First-principles data

Calculations on Cu3S5Sc3Se (P31m) (at the lattice parameters of Cu3Al3SeS5) with r2SCAN yield a frequency of the lowest Γ-point optical mode (negative values denote imaginary frequencies) of -43.15 cm^-1. With r2SCAN, we obtain for intermetallic Ti4Ga3 (P6/mmm) a frequency of the lowest Γ-point optical mode (negative values denote imaginary frequencies) of 130.2 cm^-1.